Calculated properties

1. Ba₂Pt (R3̄m): r2SCAN+rVV10 magnetic moment per atom 0.00 μ_B/atom
2. MgNiAs (Pnma): r2SCAN meta-GGA magnetic moment per atom 0.00 μ_B/atom
3. Sr₂ScSbO₆ (C2/m): GGA-PBEsol magnetic moment per atom 0.00 μ_B/atom
4. Li2Er4H4S5 (R-3m): GGA-PBEsol (remark: 4f moments left out) magnetic moment per atom 0.00 μ_B/atom
5. Ba₂CuO₂I (C2/m): r2SCAN+rVV10 magnetic moment per atom 0.00 μ_B/atom
6. ThUSi (P2₁/m): r2SCAN meta-GGA magnetic moment per atom 0.69 μ_B/atom
7. Zn₂HfTiN₄ (Pmn2₁): HSE06+D3 magnetic moment per atom 0.00 μ_B/atom
8. Y₆Th₂N₇ (Fm3̄m): r2SCAN+rVV10 magnetic moment per atom 0.00 μ_B/atom
9. NaBaH₃ (R3̄c): GGA-PBE magnetic moment per atom 0.00 μ_B/atom
10. LuPt₂Si₂ (I4/mmm): r2SCAN meta-GGA magnetic moment per atom 0.00 μ_B/atom
11. BaBe₂O₃ (R3): r2SCAN+rVV10 magnetic moment per atom 0.00 μ_B/atom
12. LaIr (Pm3̄m): GGA-PBE magnetic moment per atom 0.00 μ_B/atom